* TlPbIrO4 in Imma: r2SCAN mean atoms-in-molecules (AIM) basin volume for Tl 28.5 Å^3, mean atoms-in-molecules (AIM) basin volume for Pb 20.0 Å^3, mean atoms-in-molecules (AIM) basin volume for Ir 12.8 Å^3, mean atoms-in-molecules (AIM) basin volume for O 12.7 Å^3
* ScRh5Zn4 in P4/mmm: r2SCAN mean atoms-in-molecules (AIM) basin volume for Sc 9.4 Å^3, mean atoms-in-molecules (AIM) basin volume for Rh 17.3 Å^3, mean atoms-in-molecules (AIM) basin volume for Zn 10.8 Å^3
* K2HoYSe4 in P2/m: r2SCAN+rVV10 mean atoms-in-molecules (AIM) basin volume for K 21.1 Å^3, mean atoms-in-molecules (AIM) basin volume for Ho 16.1 Å^3, mean atoms-in-molecules (AIM) basin volume for Y 15.2 Å^3, mean atoms-in-molecules (AIM) basin volume for Se 38.2 Å^3
* C5H9Br3O2 in P21/m: r2SCAN+rVV10 mean atoms-in-molecules (AIM) basin volume for C 7.6 Å^3, mean atoms-in-molecules (AIM) basin volume for H 6.1 Å^3, mean atoms-in-molecules (AIM) basin volume for O 13.3 Å^3, mean atoms-in-molecules (AIM) basin volume for Br 33.1 Å^3
* Sc3ZnIn in Cmcm: r2SCAN mean atoms-in-molecules (AIM) basin volume for Sc 15.1 Å^3, mean atoms-in-molecules (AIM) basin volume for Zn 26.4 Å^3, mean atoms-in-molecules (AIM) basin volume for In 33.8 Å^3
* LaY2S3 in P-3m1: r2SCAN mean atoms-in-molecules (AIM) basin volume for La 22.9 Å^3, mean atoms-in-molecules (AIM) basin volume for Y 15.3 Å^3, mean atoms-in-molecules (AIM) basin volume for S 27.2 Å^3
* Y9InSi3S21 in R3: r2SCAN mean atoms-in-molecules (AIM) basin volume for Y 14.6 Å^3, mean atoms-in-molecules (AIM) basin volume for In 14.0 Å^3, mean atoms-in-molecules (AIM) basin volume for Si 5.3 Å^3, mean atoms-in-molecules (AIM) basin volume for S 26.7 Å^3
* CdIn2I2Cl2 in C2/m: r2SCAN+rVV10 mean atoms-in-molecules (AIM) basin volume for Cd 17.6 Å^3, mean atoms-in-molecules (AIM) basin volume for In 29.5 Å^3, mean atoms-in-molecules (AIM) basin volume for I 47.1 Å^3, mean atoms-in-molecules (AIM) basin volume for Cl 29.1 Å^3
* CsBr4 in P21/c: r2SCAN+rVV10 mean atoms-in-molecules (AIM) basin volume for Cs 36.8 Å^3, mean atoms-in-molecules (AIM) basin volume for Br 35.6 Å^3
* MnSe in P63mc: r2SCAN mean atoms-in-molecules (AIM) basin volume for Mn 15.3 Å^3, mean atoms-in-molecules (AIM) basin volume for Se 34.8 Å^3
* KTlWF6 in P-31c: r2SCAN+U mean atoms-in-molecules (AIM) basin volume for K 20.6 Å^3, mean atoms-in-molecules (AIM) basin volume for Tl 33.2 Å^3, mean atoms-in-molecules (AIM) basin volume for W 11.3 Å^3, mean atoms-in-molecules (AIM) basin volume for F 17.6 Å^3
* C17H17NO3 in P21/m: r2SCAN+rVV10 mean atoms-in-molecules (AIM) basin volume for C 9.5 Å^3, mean atoms-in-molecules (AIM) basin volume for H 6.4 Å^3, mean atoms-in-molecules (AIM) basin volume for O 15.8 Å^3, mean atoms-in-molecules (AIM) basin volume for N 7.3 Å^3
* ScCoPtIn in F-43m: r2SCAN mean atoms-in-molecules (AIM) basin volume for Sc 10.1 Å^3, mean atoms-in-molecules (AIM) basin volume for Co 15.3 Å^3, mean atoms-in-molecules (AIM) basin volume for Pt 24.0 Å^3, mean atoms-in-molecules (AIM) basin volume for In 16.9 Å^3
* Zn(IO3)2·2H2O in P-1: r2SCAN+rVV10 mean atoms-in-molecules (AIM) basin volume for Zn 8.8 Å^3, mean atoms-in-molecules (AIM) basin volume for H 1.5 Å^3, mean atoms-in-molecules (AIM) basin volume for I 16.6 Å^3, mean atoms-in-molecules (AIM) basin volume for O 15.0 Å^3
* NbRuPd in Cmcm: r2SCAN mean atoms-in-molecules (AIM) basin volume for Nb 12.9 Å^3, mean atoms-in-molecules (AIM) basin volume for Ru 17.1 Å^3, mean atoms-in-molecules (AIM) basin volume for Pd 16.1 Å^3
* Ba8NiIn2 in C2/m: r2SCAN mean atoms-in-molecules (AIM) basin volume for Ba 48.7 Å^3, mean atoms-in-molecules (AIM) basin volume for Ni 40.2 Å^3, mean atoms-in-molecules (AIM) basin volume for In 65.2 Å^3
* Y4RuAl in C2/c: r2SCAN mean atoms-in-molecules (AIM) basin volume for Y 21.6 Å^3, mean atoms-in-molecules (AIM) basin volume for Ru 31.9 Å^3, mean atoms-in-molecules (AIM) basin volume for Al 43.1 Å^3
* Rb3Sc3TiSe8 in R-3m: r2SCAN+rVV10 mean atoms-in-molecules (AIM) basin volume for Rb 27.6 Å^3, mean atoms-in-molecules (AIM) basin volume for Sc 10.7 Å^3, mean atoms-in-molecules (AIM) basin volume for Ti 10.0 Å^3, mean atoms-in-molecules (AIM) basin volume for Se 35.1 Å^3
* Ba5Nd8Mn4O21 in I4/m: r2SCAN+U mean atoms-in-molecules (AIM) basin volume for Ba 24.6 Å^3, mean atoms-in-molecules (AIM) basin volume for Nd 16.1 Å^3, mean atoms-in-molecules (AIM) basin volume for Mn 10.6 Å^3, mean atoms-in-molecules (AIM) basin volume for O 14.6 Å^3
* PdAuZn6 in P4/mmm: r2SCAN mean atoms-in-molecules (AIM) basin volume for Pd 17.7 Å^3, mean atoms-in-molecules (AIM) basin volume for Au 20.6 Å^3, mean atoms-in-molecules (AIM) basin volume for Zn 12.7 Å^3
* diiron silicide (Fe2Si) in Cmcm: r2SCAN mean atoms-in-molecules (AIM) basin volume for Fe 10.8 Å^3, mean atoms-in-molecules (AIM) basin volume for Si 12.6 Å^3
* PdAu2F8 in C2/m: r2SCAN+rVV10 mean atoms-in-molecules (AIM) basin volume for Pd 11.4 Å^3, mean atoms-in-molecules (AIM) basin volume for Au 17.4 Å^3, mean atoms-in-molecules (AIM) basin volume for F 13.7 Å^3
* aluminum thiophosphate (AlPS4) in P-42c: r2SCAN+rVV10 mean atoms-in-molecules (AIM) basin volume for Al 5.2 Å^3, mean atoms-in-molecules (AIM) basin volume for P 10.6 Å^3, mean atoms-in-molecules (AIM) basin volume for S 32.2 Å^3
* BaRhSn3 in I4mm: r2SCAN mean atoms-in-molecules (AIM) basin volume for Ba 26.9 Å^3, mean atoms-in-molecules (AIM) basin volume for Rh 24.2 Å^3, mean atoms-in-molecules (AIM) basin volume for Sn 27.3 Å^3
* ScMgBi2 in R3m: r2SCAN+rVV10 mean atoms-in-molecules (AIM) basin volume for Sc 13.0 Å^3, mean atoms-in-molecules (AIM) basin volume for Mg 8.0 Å^3, mean atoms-in-molecules (AIM) basin volume for Bi 45.2 Å^3
* hexagonal ErPdAl: r2SCAN mean atoms-in-molecules (AIM) basin volume for Er 15.9 Å^3, mean atoms-in-molecules (AIM) basin volume for Pd 28.1 Å^3, mean atoms-in-molecules (AIM) basin volume for Al 13.9 Å^3
* UHSeI in R3m: r2SCAN+rVV10 mean atoms-in-molecules (AIM) basin volume for U 19.2 Å^3, mean atoms-in-molecules (AIM) basin volume for H 6.5 Å^3, mean atoms-in-molecules (AIM) basin volume for Se 32.3 Å^3, mean atoms-in-molecules (AIM) basin volume for I 37.5 Å^3
* CsK2Au3P2 in R-3m: r2SCAN+rVV10 mean atoms-in-molecules (AIM) basin volume for Cs 36.5 Å^3, mean atoms-in-molecules (AIM) basin volume for K 20.9 Å^3, mean atoms-in-molecules (AIM) basin volume for Au 26.5 Å^3, mean atoms-in-molecules (AIM) basin volume for P 29.6 Å^3
* BiMg2InO6 in R3: r2SCAN mean atoms-in-molecules (AIM) basin volume for Bi 13.0 Å^3, mean atoms-in-molecules (AIM) basin volume for Mg 4.7 Å^3, mean atoms-in-molecules (AIM) basin volume for In 12.0 Å^3, mean atoms-in-molecules (AIM) basin volume for O 13.9 Å^3
* Mg3Bi in I4/mmm: r2SCAN mean atoms-in-molecules (AIM) basin volume for Mg 14.0 Å^3, mean atoms-in-molecules (AIM) basin volume for Bi 54.3 Å^3
* Ba8Mn3N8 in C2/m: r2SCAN mean atoms-in-molecules (AIM) basin volume for Ba 27.7 Å^3, mean atoms-in-molecules (AIM) basin volume for Mn 20.3 Å^3, mean atoms-in-molecules (AIM) basin volume for N 18.2 Å^3
* HfZr2Ni4P4 in Pm: r2SCAN mean atoms-in-molecules (AIM) basin volume for Hf 12.9 Å^3, mean atoms-in-molecules (AIM) basin volume for Zr 12.8 Å^3, mean atoms-in-molecules (AIM) basin volume for Ni 12.2 Å^3, mean atoms-in-molecules (AIM) basin volume for P 18.4 Å^3